- Nb2TiN3 in P-3m1: PBE E_f -1.2 eV atom⁻¹
- SnMg2SiN4 in I-4: PBE E_f -0.7 eV atom⁻¹
- Sn4Cu4AsP3 in P-43m: PBE E_f 0.3 eV atom⁻¹
- Ru2NbSr3O9 in Cmmm: LDA (remark: doubtful: it includes the strain energy of another functional's geometry) E_f -2.6 eV atom⁻¹
- NiPdCo2 in P-6m2: PBE E_f 0.1 eV atom⁻¹
- AlNiCoTa in P4mm: PET-OMat-S (machine-learned potential) E_f -0.4 eV atom⁻¹
- CdHgZn2S4 in P3m1, P3m1 order with 30% unlike pairs: r2SCAN E_f -0.7 eV atom⁻¹
- Mn2Na2Sb2O7 in P-3m1: PBE+U E_f -1.8 eV atom⁻¹
- GeSnSeTe in R3m: PBE E_f -0.3 eV atom⁻¹
- AlNiFeRu in F-43m: MACE-MPA-0 (machine-learned potential) E_f -0.3 eV atom⁻¹
- Hf3WSi4 in Pmm2: PBEsol (remark: doubtful: it includes the strain energy of another functional's geometry) E_f -0.4 eV atom⁻¹
- Ag4MgSb2 in R-3m: vdW-DF-C09 (remark: doubtful: it includes the strain energy of another functional's geometry) E_f 0.0 eV atom⁻¹